DFT results

BaSrB2O5 (I4/mcm) was studied in DFT (r2SCAN), where its strain at the best simple match to Ge(001) that keeps its symmetry equals 0.4 %.